Simulation summary

We ran rev-vdW-DF2 on 4-layer WSe₂ with AbA BcB CaC AbA stacking (stacking written from the bottom layer up, anion sites capitalized) (remark: not checked against measurements) and found that its fixed lattice constant (a = a_monolayer) is 3.299 Å, its interlayer adhesion energy per interface is 22.45 meV/Å^2, its electrostatic potential difference (vacuum above minus vacuum below) is -160.5 mV and its out-of-plane polarization P_2D (positive upward) is -1.421 pC/m.
When 4L MoS₂ (AbA BaB AbA BaB) (stacking written from the bottom layer up, anion sites capitalized) is calculated with rev-vdW-DF2 (remark: not checked against measurements), the fixed lattice constant (a = a_monolayer) is 3.163 Å, the interlayer adhesion energy per interface is 22.77 meV/Å^2, the electrostatic potential difference (vacuum above minus vacuum below) is 0.0 mV and the out-of-plane polarization P_2D (positive upward) is 0.000 pC/m.
We ran rev-vdW-DF2 on an R-type BN bilayer whose stacking order changes from Ab Bc to Ab Ca as one layer slides over the other (2 GPa out-of-plane compression, bottom-to-top site notation, anions capitalized) (remark: not checked against measurements) and found that its fixed lattice constant (a = a_monolayer) is 2.509 Å, its change in the electrostatic potential jump, upper minus lower vacuum is -386.4 mV, its out-of-plane 2D switchable polarisation (magnitude of ΔP_z/2) is 1.711 pC/m, its 2D elastic stiffness constant C11 of the monolayer is 290.0 N/m and its 2D elastic stiffness constant C12 of the monolayer is 63.8 N/m.